r²SCAN run on monoclinic indium tungsten oxide InWO4 (space group No. 13) finished: rigidity modulus = 62 GPa, E = 163 GPa
HSEsol run on La4O4Se3 (space group Amm2) finished: magnetization M = 0.00 μ_B/atom
r²SCAN+rVV10 run on tetragonal lanthanum palladium antimonide LaPdSb2 (space group No. 129) finished: magnetization M = 0.00 μ_B/atom
the study of a defect (r²SCAN, against HSE06's band edges) run on tetragonal ordered Mg0.25Hg0.25Zn0.5S (space group No. 121), hydrogen interstitial finished: E_form (mid-gap Fermi level, growth conditions favoring the defect) = 1.28 eV
r²SCAN run on hexagonal magnesium rhodium germanide Mg2RhGe (space group No. 194) finished: bulk modulus B0 = 96 GPa
HSE run on orthorhombic InOBr (space group No. 59) finished: computed Eg = 3.32 eV
HSE run on BiSc3S6 (space group Pnma) finished: computed Eg (direct) = 2.29 eV, computed Eg^SOC = 1.78 eV
r²SCAN run on rhombohedral hafnium tantalum carbide HfTaC2 (space group No. 166) finished: magnetization M = 0.00 μ_B/atom
the study of doping limits (r²SCAN+rVV10, against HSE06's band edges) run on cubic ordered Cd0.75Zn0.25S (space group No. 215) finished: n-type Fermi-level pinning position below the conduction band edge = -0.62 eV, p-type pinning level E_pin − E_VBM = -0.01 eV
r²SCAN run on YMn2Ga5 (space group I4/mmm) finished: E_form = -0.37 eV atom⁻¹
r²SCAN run on ZnGaAlO4 (space group Cmcm) finished: rigidity modulus = 77 GPa, E = 203 GPa
r²SCAN+rVV10 run on rucklidgeite (PbBi2Te4) (space group R-3m), no spin finished: mean atomic volume = 34.6 Å³ per atom
r²SCAN run on ZrZn (space group Pm-3m), (210) surface finished: work function = 3.91 eV
RPBE run on YPt8P2 (space group C2/m), (001) surface finished: H adsorption energy (RPBE) = -0.07 eV, S adsorption energy (RPBE) = -0.618 eV, ΔE_H* − ΔE_S* (RPBE) = 0.55 eV
band alignment in G0W0 (on r²SCAN's bands) run on AgAlTe2 (space group I-42d), (110) surface finished: G₀W₀ ionisation potential (IP) = 6.16 eV, electron affinity from one-shot GW = 3.84 eV
r²SCAN run on hexagonal zirconium titanium germanide Zr3Ti2Ge3 (space group No. 193), face: (1 0 0) finished: surface energy of the most stable (100) termination = 1.82 J m-2
r²SCAN run on triclinic iron aluminum germanide Fe3Al3Ge2 (space group No. 2), (010) surface plane finished: surface energy σ = 1.28 J m-2
r²SCAN run on tetragonal lithium zinc tin sulfide Li2ZnSnS4 (space group No. 82) finished: theoretical density = 3.17 g/cm^3, ΔE vs. competing phases = -18 meV/atom, crystal binding energy relative to isolated atoms = 3.52 eV atom⁻¹; vs observed: Li2ZnSnS4 (phase not stated): density = 3.173 g/cm³ (calculated from X-ray cell)
the study of doping limits (r²SCAN, against HSE06's band edges) run on orthorhombic CdGaSbTe (space group No. 24) finished: p-type pinning level E_pin − E_VBM = 0.12 eV, n-type Fermi-level pinning position below the conduction band edge = -0.076 eV
r²SCAN run on BaGaBi2 (space group Cmcm) finished: E_form = -0.52 eV atom⁻¹
r²SCAN run on rhombohedral ordered Hf0.5Zr1.5C (space group No. 166), (01-12) surface plane finished: surface energy σ = 1.89 J m-2
r²SCAN+rVV10 run on orthorhombic lanthanum lead arsenide La5Pb2As (space group No. 55), (100) surface plane finished: surface energy σ = 0.94 J m-2
r²SCAN run on Cu2HfSn (space group P63/mmc), (11-20) surface (remark: on (11−20), O next to Hf, H to Cu and Hf) finished: r2SCAN E_act for H2O_ads dissociation = 0.51 eV, r2SCAN dissociative adsorption energy of H2O (adjacent fragments) = -2.59 eV, transition-state (TS) energy for H2O splitting at the r2SCAN level = -0.785 eV
derived from HSE06, and from the study of self-trapping (r²SCAN+rVV10, with the carrier's self-interaction removed), with any spin-orbit correction run on orthorhombic Bi2O2(SO3) (space group No. 39) finished: computed energy gap, corrected for any spin-orbit coupling, minus the depth of the self-trapped electron state below the CBM = 1.71 eV